Simulation summary

We ran PBE on FeAg3 [Pm-3m] (remark: not the ground state) and found that its density of states within about 0.4 eV of the Fermi level is 1.192 states/eV per atom, its spin polarisation near the Fermi level is -75.62 % and its largest spin moment on one atom is 2.951 μB.
We ran AM05 on CoNiPt6Si8 [#8] and found that its volume is 14.0 Å³/atom.
We ran MACE-MPA-0 (machine-learned potential) on MnSb4 [#2] and found that its bulk modulus is 34 GPa.
When HfTiNbN3 (0 1 0) [#44] (4.4 Å film) is calculated with MACE-MPA-0 (machine-learned potential), the surface energy is 1.39 J/m2.
When the point defect Br_Se (next to 1 Mg and 3 Zn) in ordered Mg0.5Zn0.5Se [#156] (under -0.8% of biaxial strain in the (0001) plane, 1 in 18) is calculated with PBEsol, the lattice constant a is 4.053 Å, the lattice constant c is 6.799 Å, the mean distance from the doped site to its 4 nearest neighbours is 2.691 Å and the change in volume per atom is 0.698 %.
When ordered Sn0.5Si0.5C (11-20) [#160] (8.4 Å film) is calculated with PBE (remark: doubtful: the gap is so narrow that the bands may be crossed or inverted), the calculated band gap is 0.10 eV.
We ran PBE on the point defect V_N^{0} (next to 2 Nb and 4 Ti) in TiNbCN [#119] (32-atom cell) and found that its density of states within about 0.4 eV of the Fermi level is 0.358 states/eV per atom.
We ran PBE on the point defect Ge_Sn^{0} (site 2 of 2) in SnGe2 [#156] (24-atom cell) and found that its density of states within about 0.4 eV of the Fermi level is 0.098 states/eV per atom.
When a sheet of tetragonal AgI [P4/nmm] (1 layer) is calculated with PBE+D4, the ionization potential is 5.61 eV.
When a sheet of In4Ga2TeSe5 [Cm] (2 layers) is calculated with PET-OMat-S+D3(BJ) (machine-learned potential), the cleavage energy is 0.31 J/m2.
We ran SCAN on a freestanding sheet of I-copper tungsten sulfide (1 layer) and found that its calculated smallest direct gap is 2.094 eV.
We ran HSE06@PBE on the (1 1 0) surface plane of orthorhombic tridymite (silica) [#20] (13.1 Å film) and found that its calculated band gap is 3.67 eV. As measured, bulk SiO2 (phase not stated) has a band gap of 8.6 eV (bulk).